When triclinic CaPd5C3 in P1 is calculated with r2SCAN meta-GGA, the density is 7.98 g/cm³, the energy above competing phases is 67 meV/atom and the states at Fermi level is 0.63 per eV per atom.

When trigonal LuY5Cu6Ge6 in P31m is calculated with r²SCAN+rVV10, the density is 7.15 g/cm³, the energy above competing phases is 5 meV/atom, the cohesive energy is 4.96 eV/atom and the states at Fermi level is 0.17 per eV per atom.

We ran HSE06 hybrid DFT on rhombohedral Sc2(SeO3)3 (scandium(III) selenite) in R3m and found that its theoretical band gap is 4.19 eV.

We ran r²SCAN+rVV10 on monoclinic FeTiAsSe2 in P2/m and found that its largest atomic moment is 3.08 μB, its magnetisation is 0.13 T and its size of the spin polarisation at Fermi level is 17 %.